Computed values

Crystal, Space group, System, Theory, Result
Nb4W3C3N4, "P3m1, trigonal", "substitutional arsenic on the nitrogen site (As(N)) (site 4 of 4), 25% As doping", MS2, N(E) within ~0.4 eV of E_F 0.274 states/eV per atom
hexagonal copper(I) phosphide, -, "substitutional silicon on the phosphorus site (Si(P)), 1-in-6 replacement", HSE06 hybrid DFT, N(E) within ~0.4 eV of E_F 0.119 states/eV per atom
Pd4Au3In2 intermetallic, "C2/m, monoclinic", "neutral gold vacancy (V(Au)) (next to 3 Au, 3 In and 6 Pd), 36-atom simulation cell", r2SCAN meta-GGA, N(E) within ~0.4 eV of E_F 0.347 states/eV per atom
calcium rhodium phosphide (CaRh2P2), "I4/mmm, tetragonal", -, DFT-LDA, N(E) within ~0.4 eV of E_F 0.532 states/eV per atom
calcium yttrium hafnium arsenide (Ca3YHf2As6), "C2/m, monoclinic", "neutral hafnium vacancy (V(Hf)), 36-atom simulation cell", r2SCAN meta-GGA, N(E) within ~0.4 eV of E_F 0.444 states/eV per atom
CdBiSb, P1, -, r2SCAN+D3(BJ)-ATM, N(E) within ~0.4 eV of E_F 0.371 states/eV per atom
Ti4Mn3Rh, Pmmm, "Re substituting for Mn (site 1 of 2), 1 in 12", DFT (PBEsol), N(E) within ~0.4 eV of E_F 0.858 states/eV per atom; spin polarisation of the electronic states near the Fermi level -22.57 %; total magnetic moment per cell 3.331 μB; largest single-site spin moment (m_max) 0.541 μB
BaPb3, R-3m, -, r2SCAN meta-GGA, N(E) within ~0.4 eV of E_F 0.470 states/eV per atom
Hf7ZrC3N5, "P3m1, trigonal", "substitutional oxygen on the nitrogen site (O(N)) (site 1 of 5), 20% O doping", MS-B86bl, N(E) within ~0.4 eV of E_F 0.264 states/eV per atom
Co3AgCu3 intermetallic, "I4mm, tetragonal", -, DFT (PBEsol), N(E) within ~0.4 eV of E_F 0.810 states/eV per atom; spin polarisation of the electronic states near the Fermi level -58.46 %; largest single-site spin moment (m_max) 1.665 μB
NbWS3Te, "Pmm2, orthorhombic", "substitutional iron on the tungsten site (Fe(W)) (6-fold site), 25% Fe doping", optB88-vdW, N(E) within ~0.4 eV of E_F 0.425 states/eV per atom
tantalum titanium carbide (Ta2Ti3C5), "R-3m, rhombohedral", -, r2SCAN-L, N(E) within ~0.4 eV of E_F 0.267 states/eV per atom